First-principles data

A sheet of NbS2H (two layers, turned 180°, S over Nb) was studied in rev-vdW-DF2, where its calculated smallest direct gap equals 2.145 eV.